Computed values

When Ba2Ag2SeTeF2 (P4mm) (+3% biaxial strain in the (100) plane, other dimensions held) is calculated with PBEsol+D3(BJ), the E_strain is 14.09 meV per atom and the average in-plane stress (σxx + σyy)/2 (tensile > 0) is 3.472 GPa.

When K7TaO6 (R3) is calculated with optB88-vdW, the cell volume per atom is 18 A^3/atom.

We ran r2SCAN meta-GGA on Zn2Y6Ga3Si (I4mm) (on the lattice of Mg2Y6Ga3Si) (remark: without LO-TO splitting) and found that its highest optical phonon frequency at Γ is 219 1/cm.

We ran ωB97X on K4IBrCl2F4 (Amm2) (-4.5% biaxial strain in the (001) plane) and found that its calculated Eg is 8.3 eV.